{"compound": "NiFe", "space_group": "C2/m", "lab value": "Fe0.5Ni0.5 (alloy, Fm-3m): ordered moment 2.54 μB (single crystal, for Fe, 300 K, disordered, neutron scattering)", "method": "DFT-r2SCAN", "near-Fermi-level density of states (DOS, window half-width ≈ 0.2 eV) [states/eV per atom]": 0.747, "average Fermi velocity [10⁵ m/s]": 3.484, "electron spin polarization in an energy window around E_F [%]": -64.59, "maximum site-projected spin moment [Bohr magnetons]": 2.870}
{"compound": "WMo2GeSi5", "space_group": "Cm, No. 8", "method": "LAK", "calculated E_g [eV]": 0.00}
{"compound": "6H-SiC", "space_group": "P63mc", "system": "+2.4% biaxial strain in the (11-20) plane, other dimensions held", "method": "PET-OMat-S (machine-learned potential)", "strain energy [meV per atom]": 19.68, "avg. in-plane stress (+ = tension) [GPa]": 11.91}
{"compound": "Ba2BiTaO6", "space_group": "Pmm2, No. 25", "system": "(001) biaxial strain, ε_∥ = +4.5%, ε_⊥ = 0", "method": "PET-OMAD-S (machine-learned potential)", "strain energy [meV per atom]": 33.88, "avg. in-plane stress (+ = tension) [GPa]": 5.912}